LDA predicts that Zn₂SiGeP₄ (I4̄, tetragonal) has an electron band mass of 0.56 m₀.
r2SCAN gives NaCaCoH₆ (F4̄3m, cubic) an electron band mass of 0.71 m₀.